According to PBEsol, TaNbFe2Ni4 [Pmma] (2 + 2 superlattice) has an average bond length from Nb to its 12 closest atoms of 2.558 angstrom.